{"formula": "HfTa5W6", "sg": "Immm", "xc": "r²SCAN", "theoretical band gap with spin-orbit coupling [eV]": 0.00}
{"formula": "Sr2Bi2CuO6", "sg": "Cccm", "xc": "r2SCAN+U+rVV10", "theoretical band gap with spin-orbit coupling [eV]": 0.00}
{"formula": "NiPdTe6", "sg": "R-3, No. 148", "xc": "HSE06", "theoretical band gap with spin-orbit coupling [eV]": 0.00}
{"formula": "HfPt2Ag", "sg": "P4/mmm, No. 123", "xc": "r²SCAN", "theoretical band gap with spin-orbit coupling [eV]": 0.00}
{"formula": "WRh6Sb", "sg": "P4/mmm", "xc": "r²SCAN", "theoretical band gap with spin-orbit coupling [eV]": 0.00}
{"formula": "Ti4InSbN2", "sg": "P-6m2, No. 187", "xc": "r²SCAN", "theoretical band gap with spin-orbit coupling [eV]": 0.00}
{"formula": "Au6GaGe2", "sg": "C2/m, No. 12", "xc": "r²SCAN", "theoretical band gap with spin-orbit coupling [eV]": 0.00}
{"formula": "Rh4Pt2In2B", "sg": "I4/mmm, No. 139", "xc": "r²SCAN", "theoretical band gap with spin-orbit coupling [eV]": 0.00}
{"formula": "InHf4N3", "sg": "P6_3/mmc, No. 194", "xc": "HSE06", "theoretical band gap with spin-orbit coupling [eV]": 0.00}
{"formula": "KLaAu2Bi2", "sg": "P-3m1, No. 164", "xc": "HSE06", "theoretical band gap with spin-orbit coupling [eV]": 0.00}
{"formula": "KAcAu2As2", "sg": "P-3m1", "xc": "r2SCAN+rVV10", "theoretical band gap with spin-orbit coupling [eV]": 0.00}
{"formula": "YBi15O24", "sg": "Pm, No. 6", "xc": "HSE06", "theoretical band gap with spin-orbit coupling [eV]": 2.44}
{"formula": "Ba2CmReO6", "sg": "Fm-3m, No. 225", "xc": "r²SCAN", "theoretical band gap with spin-orbit coupling [eV]": 0.00}
{"formula": "CaIn4SnS8", "sg": "R3m, No. 160", "xc": "HSE06", "theoretical band gap with spin-orbit coupling [eV]": 0.00}
{"formula": "WZnAl2", "sg": "I4/mmm", "xc": "r²SCAN", "theoretical band gap with spin-orbit coupling [eV]": 0.00}
{"formula": "Au6Zn3Ga", "sg": "P2_1/m, No. 11", "xc": "r²SCAN", "theoretical band gap with spin-orbit coupling [eV]": 0.00}
{"formula": "ZrTiSnC", "sg": "P-3m1, No. 164", "xc": "r²SCAN", "theoretical band gap with spin-orbit coupling [eV]": 0.00}
{"formula": "TlBa4Bi3O12", "sg": "C2/m, No. 12", "xc": "HSE06", "theoretical band gap with spin-orbit coupling [eV]": 0.00}
{"formula": "Ca6Al2Sb", "sg": "Immm, No. 71", "xc": "r²SCAN", "theoretical band gap with spin-orbit coupling [eV]": 0.00}
{"formula": "Rh2IrO6", "sg": "P4_2/mnm, No. 136", "xc": "r²SCAN", "theoretical band gap with spin-orbit coupling [eV]": 0.00}
{"formula": "Hf2Fe5GeB2", "sg": "P4/mbm, No. 127", "xc": "r²SCAN", "theoretical band gap with spin-orbit coupling [eV]": 0.00}
{"formula": "CuAu4Zn4", "sg": "I4/mmm, No. 139", "xc": "r²SCAN", "theoretical band gap with spin-orbit coupling [eV]": 0.00}
{"formula": "VWIr6", "sg": "P-6m2", "xc": "r²SCAN", "theoretical band gap with spin-orbit coupling [eV]": 0.00}
{"formula": "A15 Mo3Sn", "sg": "Pm-3n", "xc": "r²SCAN", "theoretical band gap with spin-orbit coupling [eV]": 0.00}
{"formula": "Sc2BiN", "sg": "P4/nmm, No. 129", "xc": "r²SCAN", "theoretical band gap with spin-orbit coupling [eV]": 0.00}
{"formula": "Co2Rh5Ir3", "sg": "C2/m, No. 12", "xc": "r²SCAN", "theoretical band gap with spin-orbit coupling [eV]": 0.00}
{"formula": "TiSnNbO6", "sg": "P-31c", "xc": "HSE06", "theoretical band gap with spin-orbit coupling [eV]": 0.00}
{"formula": "Ca3Au", "sg": "P21/m", "xc": "r²SCAN", "theoretical band gap with spin-orbit coupling [eV]": 0.00}
{"formula": "Ti3IrPd2", "sg": "P4/mmm, No. 123", "xc": "r²SCAN", "theoretical band gap with spin-orbit coupling [eV]": 0.00}
{"formula": "La4Sn2C", "sg": "I4/mmm, No. 139", "xc": "HSE06", "theoretical band gap with spin-orbit coupling [eV]": 0.00}
{"formula": "Ba3LaTe4", "sg": "Cmmm", "xc": "r2SCAN+rVV10", "theoretical band gap with spin-orbit coupling [eV]": 0.00}
{"formula": "Ba3Au2Zn2As4", "sg": "P-3m1, No. 164", "xc": "HSE06", "theoretical band gap with spin-orbit coupling [eV]": 0.00}